Calculated properties

At the r2SCAN+rVV10 level, bismuth indate (space group Pnma) shows a calculated density of 9.08 g cm⁻³, an energy relative to competing phases of 23 meV atom⁻¹ and a cohesive energy (E_coh) of 4.35 eV/atom.
According to r2SCAN+rVV10, YZnPSe (space group P6₃mc) has a calculated density of 4.88 g cm⁻³ and a cohesive energy (E_coh) of 4.40 eV/atom.
At the r²SCAN level, indium titanium sulfide (InTi₆S₈) (space group P-6) shows a calculated density of 4.11 g cm⁻³, an energy relative to competing phases of 8 meV atom⁻¹, a cohesive energy (E_coh) of 5.15 eV/atom and a density of states at the Fermi level of 0.36 per eV per atom.
According to r²SCAN, barium copper thorium selenide (Ba₂Cu₂ThSe₅) (space group C2/m) has a calculated density of 6.36 g cm⁻³, an energy relative to competing phases of -18 meV atom⁻¹ and a cohesive energy (E_coh) of 4.72 eV/atom.
According to r2SCAN+rVV10, lead sulfide (space group Cmcm) has a calculated density of 7.70 g cm⁻³, an energy relative to competing phases of 19 meV atom⁻¹ and a cohesive energy (E_coh) of 3.74 eV/atom. In experiments on PbS (Fm-3m), the cohesive energy is 570 kJ/mol (heats of formation). In experiments on PbS (galena, Fm-3m), the density is 7.58 g/cm³.
According to r2SCAN+rVV10, barium gallium tin selenide (BaGa₂SnSe₆) (space group P1) has a calculated density of 5.22 g cm⁻³, an energy relative to competing phases of 25 meV atom⁻¹ and a cohesive energy (E_coh) of 3.80 eV/atom. In the lab, BaGa2SnSe6 (trigonal, R3) shows a density of 5.253 g/cm³ (153 K, calculated from X-ray cell).
At the r2SCAN+rVV10 level, Sr₂MnO₃(OH) (space group P2₁) shows a calculated density of 5.01 g cm⁻³ and a cohesive energy (E_coh) of 5.15 eV/atom.
According to GGA-PBE, rubidium thallium chloride (RbTlCl₄) (space group I4₁/a) has a calculated density of 3.31 g cm⁻³, an energy relative to competing phases of -24 meV atom⁻¹ and a cohesive energy (E_coh) of 2.61 eV/atom.